Computed values

* Cs2MnTe2 (space group Ibam), -4.5% uniaxial strain along [010], other dimensions held: r2SCAN avg. NN distance rNN 3.161 Å, shortest bond length from Mn to its first coordination sphere 2.769 Å, largest Mn–ligand distance in the first coordination shell 2.769 Å
* LiZnPSe4 (space group I-4), on the lattice of LiZnPS4: PBEsol avg. NN distance rNN 2.260 Å, mean first-shell distance ⟨R⟩ for the Se site 2.206 Å
* Cs3 I4 La3 Si2 (space group Cc), under biaxial strain of +1% in the (001) plane, other dimensions fixed: PBE avg. NN distance rNN 3.262 Å, shortest bond length from I to its first coordination sphere 3.267 Å, largest I–ligand distance in the first coordination shell 3.855 Å
* MgGe2O4 (space group Imma), on the lattice of MgSn2O4: LDA avg. NN distance rNN 1.975 Å, mean first-shell distance ⟨R⟩ for the Ge site 2.098 Å
* S2 Sn1 (space group I-42d), under +1.2% shear between [001] and [110]: LDA avg. NN distance rNN 2.399 Å, shortest bond length from Sn to its first coordination sphere 2.399 Å, largest Sn–ligand distance in the first coordination shell 2.403 Å
* WPt (space group Pmma), -3% biaxial strain in the (100) plane, other dimensions held: r2SCAN avg. NN distance rNN 2.659 Å, shortest bond length from Pt to its first coordination sphere 2.659 Å, largest Pt–ligand distance in the first coordination shell 2.762 Å
* Al4 P1 Sb3 (space group P-4m2), under +1.5% shear between [001] and [110]: PBEsol avg. NN distance rNN 2.568 Å, shortest bond length from P to its first coordination sphere 2.451 Å, largest P–ligand distance in the first coordination shell 2.460 Å
* O6 Ru1 Sn1 Sr2 (space group I4/m), ε = +1% along [001], all other strain components zero: PBEsol avg. NN distance rNN 2.113 Å, shortest bond length from Sn to its first coordination sphere 2.051 Å, largest Sn–ligand distance in the first coordination shell 2.095 Å